Formula & Space group & Case & Functional & Result \\
\hline
rock salt vanadium carbide & #225 & - & DFT-PBEsol & logarithmic mean energy of the phonons that couple 31.9 meV; London penetration depth without defects 43 nm; coherence length without defects 25 nm; spread of the superconducting gap over the Fermi surface 59 %; product of λ and the phonons' mean square energy 1402 meV² \\
Ti$_{2}$GeN & #194 & - & DFT-PBEsol & logarithmic mean energy of the phonons that couple 29.0 meV; London penetration depth without defects 45 nm; coherence length without defects 1285 nm; product of λ and the phonons' mean square energy 576 meV² \\
B27 titanium monosilicide & - & - & DFT-PBEsol & logarithmic mean energy of the phonons that couple 29.9 meV; product of λ and the phonons' mean square energy 135 meV² \\
V3N2 & R-3c & - & DFT-PBEsol & logarithmic mean energy of the phonons that couple 33.2 meV; London penetration depth without defects 71 nm; coherence length without defects 40 nm; spread of the superconducting gap over the Fermi surface 33 %; product of λ and the phonons' mean square energy 1023 meV² \\
YZr$_{3}$N$_{4}$ & #65 & spin-orbit: if heavy & DFT (r2SCAN) & logarithmic mean energy of the phonons that couple 31.4 meV; London penetration depth without defects in r2SCAN, with any correction for spin-orbit coupling 37 nm; coherence length without defects in r2SCAN, with any correction for spin-orbit coupling 100 nm; spread of the superconducting gap over the Fermi surface in r2SCAN, with any correction for spin-orbit coupling 54 %; product of λ and the phonons' mean square energy in r2SCAN, with any correction for spin-orbit coupling 1037 meV² \\
LaNbSi$_{3}$ & #194 & - & DFT-PBEsol & logarithmic mean energy of the phonons that couple 23.9 meV; London penetration depth without defects 82 nm; coherence length without defects 102 nm; spread of the superconducting gap over the Fermi surface 49 %; product of λ and the phonons' mean square energy 487 meV² \\
Ba$_{3}$Sn$_{5}$ & #63 & - & DFT-PBEsol & logarithmic mean energy of the phonons that couple 9.0 meV; London penetration depth without defects 109 nm; coherence length without defects 635 nm; product of λ and the phonons' mean square energy 51 meV² \\
Sn$_{3}$Se$_{4}$ & #166 & - & DFT-PBEsol & logarithmic mean energy of the phonons that couple 8.7 meV; London penetration depth without defects 79 nm; coherence length without defects 312 nm; spread of the superconducting gap over the Fermi surface 50 %; product of λ and the phonons' mean square energy 77 meV² \\
Ca$_{3}$Cu$_{4}$Si$_{4}$ & #71 & - & DFT (r2SCAN) & logarithmic mean energy of the phonons that couple 16.9 meV; London penetration depth without defects in r2SCAN 60 nm; coherence length without defects in r2SCAN 997 nm; product of λ and the phonons' mean square energy in r2SCAN 208 meV² \\
Sc2Zr3N4 & C2/m & spin-orbit: if heavy & DFT (r2SCAN) & logarithmic mean energy of the phonons that couple 31.7 meV; London penetration depth without defects in r2SCAN, with any correction for spin-orbit coupling 69 nm; coherence length without defects in r2SCAN, with any correction for spin-orbit coupling 651 nm; product of λ and the phonons' mean square energy in r2SCAN, with any correction for spin-orbit coupling 644 meV² \\
TiNb5C5 & Cm & - & DFT-PBEsol & logarithmic mean energy of the phonons that couple 35.8 meV; product of λ and the phonons' mean square energy 741 meV² \\
Ca$_{2}$ZrN$_{2}$ & #164 & - & DFT-PBEsol & logarithmic mean energy of the phonons that couple 34.1 meV; product of λ and the phonons' mean square energy 384 meV² \\
LaHg$_{2}$ & #191 & - & DFT-PBEsol & logarithmic mean energy of the phonons that couple 6.8 meV; London penetration depth without defects 51 nm; coherence length without defects 214 nm; spread of the superconducting gap over the Fermi surface 53 %; product of λ and the phonons' mean square energy 50 meV² \\
Sc$_{4}$Se$_{3}$S & #65 & - & DFT-PBEsol & logarithmic mean energy of the phonons that couple 17.1 meV; London penetration depth without defects 63 nm; coherence length without defects 501 nm; spread of the superconducting gap over the Fermi surface 75 %; product of λ and the phonons' mean square energy 191 meV² \\
TbPdCu4 & F-43m & - & DFT-PBEsol & logarithmic mean energy of the phonons that couple 14.5 meV; product of λ and the phonons' mean square energy 94 meV² \\
MgTi$_{3}$N$_{4}$ & #166 & spin-orbit: if heavy & DFT (r2SCAN) & logarithmic mean energy of the phonons that couple 28.8 meV; London penetration depth without defects in r2SCAN, with any correction for spin-orbit coupling 69 nm; coherence length without defects in r2SCAN, with any correction for spin-orbit coupling 45 nm; spread of the superconducting gap over the Fermi surface in r2SCAN, with any correction for spin-orbit coupling 55 %; product of λ and the phonons' mean square energy in r2SCAN, with any correction for spin-orbit coupling 1041 meV² \\